Calculated properties

Cr₄N (110) [#43] (9.4 Å thick) was studied in PBEsol, where its D(E) averaged from about 0.2 eV below to about 0.2 eV above EF equals 0.979 states/eV per atom.
rock salt neptunium monotelluride (110) (6.5 Å thick) was studied in PBEsol, where its D(E) averaged from about 0.2 eV below to about 0.2 eV above EF equals 4.394 states/eV per atom, its spin polarisation near the Fermi level equals 88.20 % and its max. atomic spin moment ms equals 4.037 μB.
The (11-20) surface of Ti4C2SSe [P-6m2] (8.0 Å film) was studied in PBEsol, where its D(E) averaged from about 0.2 eV below to about 0.2 eV above EF equals 0.543 states/eV per atom.
ZnPtSr (101̄0) [#189] (18.8 Å thick) was studied in LDA, where its D(E) averaged from about 0.2 eV below to about 0.2 eV above EF equals 0.292 states/eV per atom.